We ran PBE on the neutral tungsten vacancy (V_W) in W2MoSi6 in C222 (supercell size: 36 atoms) and found that its average outward displacement of the defect's nearest neighbors is -0.082 Å and its largest host-atom relaxation distance is 0.130 Å.

We ran PBEsol on substitutional titanium on the tantalum site (Ti_Ta) in ZrTa2C3 in P-3m1 (1/8 substitution) and found that its a is 3.183 Å, its lattice parameter c is 7.808 Å, its average distance from the impurity site to the 6 nearest atoms is 2.215 Å and its relative change in volume per atom is -0.612 %.

We ran PBEsol on ZrNbB4 in Immm and found that its density is 6.604 g/cm³, its average nearest-neighbor distance is 2.021 Å, its a is 3.126 Å, its b-axis lattice constant is 5.405 Å, its lattice parameter c is 6.766 Å and its average distance from Zr to its 12 nearest neighbors is 2.474 Å.

We ran PBEsol on the (110) surface plane of PtPdNi2 in Pmmm (film thickness 8.7 Å) and found that its mean density of states in a window of roughly ±0.2 eV centred on EF is 1.693 states/eV per atom, its DOS spin polarization near EF is -66.77 % and its highest spin moment of any atom is 0.838 Bohr magnetons.

We ran LAK on ScMnSi in P-62m and found that its mean density of states in a window of roughly ±0.4 eV centred on EF is 0.588 states/eV per atom, its DOS spin polarization near EF is -23.53 % and its highest spin moment of any atom is 2.998 Bohr magnetons.

When the (110) surface plane of tetragonal silver gallium sulfide (film thickness 6.1 Å) is calculated with SCAN, the E_vac − E_CBM is 3.9 eV.

When the (100) surface plane of KCdSb in P4/nmm (film thickness 19.2 Å) is calculated with PBE, the computed direct gap Eg,dir is 0.297 eV.

When Al2GaB3N3P3 in P-62m is calculated with LDA, the max. Γ phonon freq. (computed cell) is 1018 cm^-1 and the ΔH_mix relative to AlBNP (P-6m2) and GaBNP (P-6m2) is -1.331 meV per atom.

When Y2BiSb in P4/mmm is calculated with PBE, the bulk modulus is 57 GPa.

When the neutral phosphorus vacancy (V_P) in CuAu-ordered GaP0.5As0.5 (pure-element reservoirs, 32-atom supercell) is calculated with LDA, the formation energy E_f is 3.6 eV.

We ran HSE06@PBE on the (100) surface plane of GeSi2N4 in P2_1/m (film thickness 13.5 Å) and found that its ionization potential is 7.8 eV.

We ran PBEsol on the (11-20) surface of NbBSi2 in R3m (6.2 Å film) and found that its E_surf is 1.5 J/m².

We ran PW91 on the (11-20) surface plane of Mg2Zn3S3Se2 in R3m (film thickness 7.9 Å) and found that its ionization potential is 6.1 eV.

We ran rev-vdW-DF2 on Ta substituting for W (site 3 of 4) in W4S3Te5 in Pm (25% Ta) and found that its mean density of states in a window of roughly ±0.4 eV centred on EF is 0.366 states/eV per atom.

When the (100) surface plane of WGeSn in C2/m (film thickness 17.3 Å) is calculated with PBEsol, the mean density of states in a window of roughly ±0.2 eV centred on EF is 0.586 states/eV per atom.

When a freestanding sheet of BiSbSeTe2 is calculated with PBE (remark: doubtful), the ionization potential is 5.3 eV.